Calculated properties

With HSE06 with spin-orbit coupling, we obtain for CaAuP (space group P6₃/mmc) a HSE06+SOC band gap of 0.00 eV. Calculations on BaTl₂Bi₂S₂ (space group R3̄m) with HSE06 with spin-orbit coupling yield a HSE06+SOC band gap of 0.00 eV and a topological gap (HSE06) of 0.00 eV. With HSE06 with spin-orbit coupling, we obtain for Mg₂PbAs₂ (space group P3̄m1) a HSE06+SOC band gap of 0.48 eV, an E_inv (HSE06, negative for inverted bands) of 0.48 eV and a topological gap (HSE06) of 0.00 eV. With HSE06 with spin-orbit coupling, we obtain for PoSe2 (space group P-3m1) a HSE06+SOC band gap of 0.05 eV and an E_inv (HSE06, negative for inverted bands) of 0.05 eV. With HSE06 with spin-orbit coupling, we obtain for Na2BaSn (space group Pmmn) a HSE06+SOC band gap of 0.16 eV, an E_inv (HSE06, negative for inverted bands) of 0.48 eV and a topological gap (HSE06) of 0.00 eV. With HSE06 with spin-orbit coupling, we obtain for Tl₅BiO₄ (space group C2/m) a HSE06+SOC band gap of 0.12 eV, an E_inv (HSE06, negative for inverted bands) of 0.12 eV and a topological gap (HSE06) of 0.00 eV. With HSE06 with spin-orbit coupling, we obtain for SrCu₄As₂ (space group R3̄m) a HSE06+SOC band gap of 0.00 eV, an E_inv (HSE06, negative for inverted bands) of 0.19 eV and a topological gap (HSE06) of 0.00 eV. With HSE06 with spin-orbit coupling, we obtain for laitakarite (Bi₄Se₃) a HSE06+SOC band gap of 0.00 eV and a topological gap (HSE06) of 0.00 eV. Calculations on PbSnCl₂ (space group R3̄m) with HSE06 with spin-orbit coupling yield a HSE06+SOC band gap of 0.37 eV and a topological gap (HSE06) of 0.37 eV. With HSE06 with spin-orbit coupling, we obtain for ZrPtSi (space group Pnma) a HSE06+SOC band gap of 0.00 eV, an E_inv (HSE06, negative for inverted bands) of -2.38 eV and a topological gap (HSE06) of 0.00 eV. Calculations on KAuPo (space group P4/nmm) with HSE06 with spin-orbit coupling yield a HSE06+SOC band gap of 0.00 eV, an E_inv (HSE06, negative for inverted bands) of -0.44 eV and a topological gap (HSE06) of 0.00 eV. With HSE06 with spin-orbit coupling, we obtain for Ba₃SiS (space group Pm3̄m) a HSE06+SOC band gap of 0.00 eV and an E_inv (HSE06, negative for inverted bands) of -0.06 eV.